DFT results

With HSE, we obtain for PbCdSe2 in Pmc21 a unit-cell parameter a of 4.366 angstrom, a lattice constant b of 9.184 angstrom, a unit-cell edge length c of 6.667 angstrom, a mass per unit volume of 5.933 g/cm^3 and an average nearest-neighbor distance of 2.705 angstrom. Calculations on C10H10I2N2Pd in C2/m with r2SCAN+rVV10 yield a unit-cell parameter a of 7.579 angstrom, a lattice constant b of 15.22 angstrom, a unit-cell edge length c of 5.521 angstrom, a mass per unit volume of 2.710 g/cm^3, an average nearest-neighbor distance of 1.267 angstrom and a conventional unit-cell parameter β of 93.82 degrees.